Q: What does r2SCAN+rVV10 give for a freestanding ZrO$_2$ membrane with (011) faces and 12 cation layers, derived from the polar oIII polymorph (Pca2_1) (P ∥ c, 3 H$_2$O(ads) per face and 1 H⁺ transferred (+ face → − face) per 38 Å² cell) (remark: not checked against measurements)?
A: The relative polar displacement (film center/bulk, along P$_{bulk}$) is 104 %, the magnitude of the lateral cation–anion polar displacement at the film's mid-thickness is 0.206 Å and the mid-film polar displacement δ$_z$ (cations relative to anions, z toward the positive face) is 0.219 Å.

Task: estimate the r2SCAN+rVV10 result for a freestanding Hf$_{0.5}$Zr$_{0.5}$O$_2$ membrane with (010) faces and 4 cation layers, derived from the polar oIII polymorph (Pca2_1) (polarization along the c axis, alternating Hf/Zr layers, bare surfaces) (remark: not checked against measurements).
Answer: relative polar displacement (film center/bulk, along P$_{bulk}$) 114 %, magnitude of the lateral cation–anion polar displacement at the film's mid-thickness 0.330 Å and absolute value of the out-of-plane polar displacement u$_{OOP}$ (cations relative to anions, slab centre) 0.000 Å

Q: What does r2SCAN+rVV10 give for a free-standing (101) film of 12 cation layers cut from polar orthorhombic (Pca21) HfO2 (polar axis c, with 3 H2O taken up on each face and 1 × (H⁺ taken off on the positive face and H⁺ added on the negative face) per 36 Å² cell) (remark: not checked against measurements)?
A: The relative polar displacement (film center/bulk, along P$_{bulk}$) is 104 %, the magnitude of the lateral cation–anion polar displacement at the film's mid-thickness is 0.202 Å and the mid-film polar displacement δ$_z$ (cations relative to anions, z toward the positive face) is 0.222 Å.